Calculations on paraelectric lithium metaniobate with GGA-PBE yield a hole effective mass (harmonic mean over directions) of 1.837 m₀.